Simulation summary

## SnPd2Mg [Cmcm]
r2SCAN, for the best-conducting or the mean polarisation results
remark: above a zero of ε1 at 9.91 eV that is too damped to count
first plasmon energy Ep (best-conducting or mean polarisation): 10.70 eV